a-SiO2 with Si-CH3 species at an areal density of 4.1 nm⁻², etch step (*O)3Si(CH3) + HF(g) → (*O)2SiF(CH3) + *OH (HF breaking the Si-O back bond), reaction site: Si, initial bonds to O: 1.62, 1.64 and 1.67 Å, to C: 1.85 Å, bond broken: 1.62 Å, cell area: 1.45 nm²; r²SCAN+rVV10 (remark: one patch of a glass that a learned potential made; one site of one small amorphous model; charges from the smooth valence density); atoms-in-molecules charge on the reacting oxygen atom in the transition structure: -1.56 e; atoms-in-molecules charge on the reacting silicon atom in the transition structure: 3.10 e; atoms-in-molecules charge on the reacting fluorine atom in the transition structure: -0.81 e; atoms-in-molecules charge on the reacting hydrogen atom in the transition structure: 0.69 e